DFT results

surface reaction CH₃C(O)O* + O* ⟶ CH₂C(O)O* + OH* on the Ir(100) slab by harmonic transition-state theory on r2SCAN+rVV10//rev-vdW-DF2 (remark: the same calculation in rev-vdW-DF2 missed its lab check on barriers; the barrier may be too low, as DFT didn't follow the whole path) → log10 of the backward rate constant in s⁻¹ (300 °C, per site at unit coverages) 0.7
reaction SiH₂Cl₂* → SiHCl₂* + H* on Si-terminated CoSi₂(111) precovered with 0.7 iPr-dad per nm², 1.49 nm² cell, iPr-dad: 1,4-diisopropyl-1,4-diazabutadiene by harmonic transition-state theory on RPBE//rev-vdW-DF2 (remark: the saddle is mainly another motion than the bond's breaking) → log10 of the backward rate constant in s⁻¹ (300 °C, per site at unit coverages) 1.3, log10 of the reaction probability per collision from the gas (300 °C, if the layer doesn't block it) -9.6